formula & symmetry & system & functional & remark & result \\
\hline
TiAuZn2 & - & (110) film, about 9 Å thick & r2SCAN & - & calculated band gap 0.00 eV \\
RuCo3Ni3 intermetallic & R3m, rhombohedral & - & r2SCAN & doubtful & E_f 0.10 eV per atom \\